Computed values

formula  symmetry  functional  remark  ΔE_mix vs. P3̄m1 Ba₃HfZr₂O₉ and P3̄m1 Ba₃HfTi₂O₉ [meV per atom]
Ba3 Hf1 O9 Ti1 Zr1  P3m1, No. 156  r2SCAN  doubtful: the cell and its end members may not have kept one structure  0.227